Calculated properties

GGA-PBEsol gives Br₂Cl₂Li₂Mg (space group No. 65) a mean electronic relative permittivity of 3.244 and a long-wavelength refractive index (mean over directions) of 1.801.
HLE16 gives NbO₅V (space group No. 40) a mean electronic relative permittivity of 3.659 and a long-wavelength refractive index (mean over directions) of 1.913.
r2SCAN+D3(BJ) predicts that CsK₂O₄RbZn₂ (space group No. 38) has a mean electronic relative permittivity of 2.860 and a long-wavelength refractive index (mean over directions) of 1.691.
GGA-PBEsol predicts that Ca₆S₂SeTe₃ (space group No. 5) has a mean electronic relative permittivity of 6.243 and a long-wavelength refractive index (mean over directions) of 2.498.
AK13 predicts that CsI₂Li (space group No. 71) has a mean electronic relative permittivity of 2.592 and a long-wavelength refractive index (mean over directions) of 1.610.
GGA-PBEsol gives AsGaHRb (space group No. 156) (remark: doubtful) a mean electronic relative permittivity of 8.575 and a long-wavelength refractive index (mean over directions) of 2.928.
SOGGA11 gives KCu2VO4 (space group I-42m) (remark: doubtful) a mean electronic relative permittivity of 7.696 and a long-wavelength refractive index (mean over directions) of 2.774.
r2SCAN meta-GGA gives HfSnTe₄ (space group No. 82) (remark: doubtful) a mean electronic relative permittivity of 8.925, a mean lattice thermal conductivity at 300 K of 0.476 W/(m K), a lattice thermal conductivity across the c axis at 300 K of 0.418 W/(m K), a lattice thermal conductivity along the c axis at 300 K of 0.591 W/(m K), a mean lattice thermal conductivity at 300 K with a single isotope of each element of 0.477 W/(m K) and a long-wavelength refractive index (mean over directions) of 2.987.
r2SCAN+D3(BJ)-ATM gives CdK₂S₄Sn (space group No. 121) (at 3 gigapascals) a mean electronic relative permittivity of 4.820, a long-wavelength refractive index (mean over directions) of 2.196 and a birefringence (extraordinary less ordinary index) of 0.273.
GGA-PBEsol gives NaO₂Rb₅Te (space group No. 123) (remark: doubtful) a mean electronic relative permittivity of 3.823 and a long-wavelength refractive index (mean over directions) of 1.955.
In experiments on CuGaSe2 (I-42d), the refractive index is 2.74 (single crystal, at 2480 nm, at 0.5 eV). In experiments on CuGaSe2 (chalcopyrite, I-42d), the electronic permittivity is 7.3 (from refractive index squared). r2SCAN+D4 predicts that CuGaSe2 (space group I-42m) has a mean electronic relative permittivity of 7.170 and a long-wavelength refractive index (mean over directions) of 2.678.
r2SCAN+D4 predicts that Ca₄SSe₃ (space group No. 65) has a mean electronic relative permittivity of 4.963 and a long-wavelength refractive index (mean over directions) of 2.228.
GGA-PBEsol gives NaAuBaTe2 (space group P2/c) a mean electronic relative permittivity of 6.689 and a long-wavelength refractive index (mean over directions) of 2.586.
Experimentally, ZnO (hexagonal, P63mc) has a refractive index of 2.02 (anisotropic). Experimentally, ZnO (wurtzite, P63mc) has an electronic permittivity of 3.7 (298 K). AK13 predicts that zinc oxide (space group No. 186) has a mean electronic relative permittivity of 3.821 and a long-wavelength refractive index (mean over directions) of 1.955.
GGA-PBEsol predicts that Al₂AsSb (space group No. 31) (remark: doubtful) has a mean electronic relative permittivity of 10.95, a mean lattice thermal conductivity at 300 K of 28.20 W/(m K), a mean lattice thermal conductivity at 300 K with a single isotope of each element of 28.57 W/(m K) and a long-wavelength refractive index (mean over directions) of 3.310.
Measurements on unstrained BeO (P63mc) find a refractive index of 1.716 (powder, fired at 1300 C) and a size of the birefringence of 0.014 (single crystal). Measurements on unstrained BeO (wurtzite, P63mc) find an electronic permittivity of 2.95. GGA-PBEsol gives beryllium oxide (space group No. 216) (+3% equibiaxial strain in (001), other strain components zero) a mean electronic relative permittivity of 3.155, a long-wavelength refractive index (mean over directions) of 1.776 and a birefringence (extraordinary less ordinary index) of -0.004.
GGA-PBEsol gives magnesium tin nitride (space group No. 122) (remark: doubtful) a mean electronic relative permittivity of 6.412 and a long-wavelength refractive index (mean over directions) of 2.532.
r2SCAN meta-GGA gives Al₂SSe₂ (space group No. 9) a mean electronic relative permittivity of 4.987 and a long-wavelength refractive index (mean over directions) of 2.233.
GGA-PBEsol predicts that Ca₂SnTe₃ (space group No. 164) (remark: doubtful) has a mean electronic relative permittivity of 10.49 and a long-wavelength refractive index (mean over directions) of 3.238.
r2SCAN meta-GGA gives Al₂N₅PSi₂Sr₂ (space group No. 1) a mean electronic relative permittivity of 5.319 and a long-wavelength refractive index (mean over directions) of 2.306.
r2SCAN meta-GGA predicts that AuCsKP (space group No. 11) (remark: doubtful) has a mean electronic relative permittivity of 6.161 and a long-wavelength refractive index (mean over directions) of 2.482.
r2SCAN meta-GGA predicts that K3RbBeP2 (space group R3m) has a mean electronic relative permittivity of 4.007 and a long-wavelength refractive index (mean over directions) of 2.002.
r2SCAN meta-GGA gives Al₈As₄P₃Sb (space group No. 6) (remark: doubtful) a mean electronic relative permittivity of 8.182 and a long-wavelength refractive index (mean over directions) of 2.860.
GGA-PBEsol predicts that HgS₃Se₃Zn₅ (space group No. 156) (remark: doubtful) has a mean electronic relative permittivity of 7.537 and a long-wavelength refractive index (mean over directions) of 2.745.
HLE16 predicts that Li₂O₄Rb₂Th (space group No. 12) has a mean electronic relative permittivity of 2.788 and a long-wavelength refractive index (mean over directions) of 1.670.
In the lab, AgAlSe2 (I-42d) shows a refractive index of 2.47 (chalcopyrite). HLE16 gives chalcopyrite AgAlSe2 (space group I-42d) a mean electronic relative permittivity of 4.885 and a long-wavelength refractive index (mean over directions) of 2.210.
GGA-PBEsol gives O₅S₃Sc₄ (space group No. 8) a mean electronic relative permittivity of 5.485 and a long-wavelength refractive index (mean over directions) of 2.342.
r2SCAN meta-GGA predicts that Ag2InGaBr4I4 (space group P1) has a mean electronic relative permittivity of 3.621 and a long-wavelength refractive index (mean over directions) of 1.903.
r2SCAN meta-GGA gives Br₆Cs₂Th (space group No. 164) a mean electronic relative permittivity of 3.015 and a long-wavelength refractive index (mean over directions) of 1.736.
r2SCAN meta-GGA predicts that Na2SnCl4F2 (space group C2/m) has a mean electronic relative permittivity of 2.602 and a long-wavelength refractive index (mean over directions) of 1.613.
GGA-PBEsol gives AlAsMgO (space group No. 29) (remark: doubtful) a mean electronic relative permittivity of 7.630 and a long-wavelength refractive index (mean over directions) of 2.762.
GGA-PBEsol predicts that CsKLiInCl6 (space group P3m1) has a mean electronic relative permittivity of 2.891, a long-wavelength refractive index (mean over directions) of 1.700 and a birefringence (extraordinary less ordinary index) of 0.003.